{"compound": "AuSi", "space_group": "Pmma", "method": "r²SCAN", "density [g/cm³]": 9.78, "energy above competing phases [meV/atom]": 48, "cohesive energy [eV/atom]": 4.01, "states at Fermi level [per eV per atom]": 0.17}
{"compound": "zincblende magnesium selenide", "method": "r2SCAN+rVV10", "density [g/cm³]": 3.29, "energy above competing phases [meV/atom]": 24, "cohesive energy [eV/atom]": 3.71, "experiment": "MgSe (cubic): density 4.2 g/cm³; MgSe (phase not stated): cohesive energy 662 kJ/mol (heats of formation)"}
{"compound": "Ag2Ni3Mn3FePdP6O24", "space_group": "C2", "method": "r2SCAN+U", "density [g/cm³]": 4.69}
{"compound": "V2MoN3", "space_group": "P-6m2", "method": "r²SCAN", "density [g/cm³]": 7.34, "energy above competing phases [meV/atom]": 31, "cohesive energy [eV/atom]": 5.94, "states at Fermi level [per eV per atom]": 0.41}